monoclinic GaISe [P2<sub>1</sub>/m, No. 11]; r2SCAN+D3(BJ); enthalpy of formation: -0.7 eV atom⁻¹
rhombohedral CGeV<sub>2</sub> [R3m, No. 160]; PBEsol; mean ρ<sub>0</sub> × λ over crystal directions: 10.80 10⁻¹⁶ Ω m²; (ρλ)_ab: 9.782 10⁻¹⁶ Ω m²; ρλ along the c-axis: 13.63 10⁻¹⁶ Ω m²; ν (Hill average): 0.259; polycrystalline P-wave velocity: 7.290 km s⁻¹; polycrystalline transverse sound velocity: 4.160 km s⁻¹
CaHgCl2 [R-3m], +1.12% shear strain between [0001] and [11-20]; PBEsol; computed minimum direct band gap: 3.312 eV
monoclinic Mg<sub>2</sub>Pd<sub>2</sub>Sc [C2/m, No. 12], +1.6% uniaxial strain along [001]; PET-OMAD-S (machine-learned potential); lowest zone-center optical phonon frequency (negative if imaginary): 79.53 cm-1
LuTaO4 [Cmcm]; optB86b-vdW; m<sub>e</sub>*: 0.53 mₑ
B3As2Sb [Imm2]; PBEsol; direction-averaged optical dielectric constant: 10.57; mean long-wavelength refractive index: 3.251
monoclinic GeSi<sub>4</sub>Sn<sub>3</sub> [Cm, No. 8]; LDA; volume: 24 Å³/atom
hexagonal BaCdOSe [P6<sub>3</sub>mc, No. 186]; PBEsol; m<sub>e</sub>*: 0.19 mₑ
cubic F<sub>6</sub>In<sub>2</sub>MgZn [Fm-3m, No. 225]; LDA; directional harmonic mean hole mass ⟨1/m<sub>h</sub>*⟩⁻¹: 1.375 mₑ
MgScZnSn [F-43m]; PET-OMAD-S (machine-learned potential) (remark: without LO-TO splitting); maximum zone-center phonon frequency (no LO-TO splitting): 210 cm-1
TiZrMo2Si2 [I4mm]; r2SCAN; lowest zone-center optical phonon frequency (negative if imaginary): 141.4 cm-1
orthorhombic Pd<sub>2</sub>Ta [Immm, No. 71], +3.6% biaxial strain in the (001) plane; LDA (remark: without LO-TO splitting); maximum zone-center phonon frequency (no LO-TO splitting): 217 cm-1